Calculated properties

With r2SCAN-D4//PBE0-D3(BJ), we obtain for the gas-phase reaction MoEt4 → MoHEt3 + C2H4 (remark: not checked against measurements) a reaction enthalpy at 298 K of 131.6 kJ mol⁻¹.
Calculations on a gallium-for-silicon substitution in β-Si₃N₄ (1×10²⁰ cm⁻³ of defects in the -1 charge state, neglecting phonon-carrier scattering) with HSE06 (partly with r2SCAN force constants) + T-matrix and Boltzmann transport (remark: the same calculation in r2SCAN missed its lab check on dopants that give free carriers; the defect's scattering is probably a little low; this method makes the pure crystal's conductivity far too high) yield an average inverse phonon lifetime due to defects at 2 THz of 0.66 ns⁻¹, an average inverse phonon lifetime due to defects at 3 THz of 10 ns⁻¹, an average inverse phonon lifetime due to defects at 4 THz of 35 ns⁻¹, an average inverse phonon lifetime due to defects at 6 THz of 190 ns⁻¹, an average inverse phonon lifetime due to defects at 8 THz of 130 ns⁻¹ and an average inverse phonon lifetime due to defects at 12 THz of 110 ns⁻¹.
With RPA@PBEsol//r2SCAN+rVV10, we obtain for aniline adsorbed on α-cristobalite SiO2(101) with 4.9 F per nm² (molecularly adsorbed at 0.61 per nm²) (remark: not checked against measurements) an E_ad (negative values indicate attraction to the surface) of -0.35 eV.
Calculations on Ti(OiPr)4 adsorbed on Mo(110), with half a layer of O in threefold hollows (2×1) (molecularly adsorbed at 0.55 per nm²) with r2SCAN+rVV10 (remark: at best metastable, as a reacted form is lower in r2SCAN+rVV10) yield a slab deformation energy of 0.60 eV, a deformation energy of the adsorbate of 1.46 eV, an adsorbate-surface interaction energy E_int at the adsorbed geometry of -4.67 eV and a nonlocal correlation contribution to the adsorption energy (dispersion) of -1.38 eV.